First-principles data

Formula, Symmetry, Theory, Density [g/cm3], Formation energy ΔEcp relative to the most competing phases [meV per atom], Cohesive energy (E_coh) [eV/atom], Fermi-level density of states [per eV per atom]
SrCu2RhN3, "P4/nmm, tetragonal", DFT (r2SCAN), 5.19, 220, 4.27, 0.09